DFT results

reaction AlFI* → AlF* + I* on Al-terminated D023-ZrAl3(110) by rev-vdW-DF2 (remark: this method puts whole depositions too far uphill) => reaction energy (each species adsorbed separately) 0.09 eV